Computed values

B3LYP-D4/C-PCM with no outer waters predicts that [Au(C2H8N2)(OH)(H2O)]²⁺ in aqueous solution (square planar, singlet, ligand bound by 2 amine N; ligand, in any protonation state: ethylenediamine) has a shortest Au–N(amine) bond length of 2.023 Å, a longest bond length from Au to the ligand's amine N of 2.073 Å, a bond distance between gold and the hydroxyl oxygen of 1.974 Å and an Au–O(water) bond distance of 2.067 Å.